With r2SCAN, we obtain for C on a lattice site neighboring interstitial Cl in elemental silicon (Si) (charge -1, Cs but nearly C3v symmetry, local vibrational mode: the 3rd highest of 3, mainly a stretch of Si-Cl) a harmonic wavenumber of 559 cm-1, a harmonic wavenumber (64-site cell, one k-point) of 561 cm-1, a harmonic wavenumber (¹³C in place of ¹²C at the defect's C) of 558 cm-1, a harmonic wavenumber (³⁷Cl in place of ³⁵Cl at the defect's Cl) of 551 cm-1 and a harmonic wavenumber (³⁰Si in place of ²⁸Si at a Si 2.04 Å from the defect's Cl) of 552 cm-1.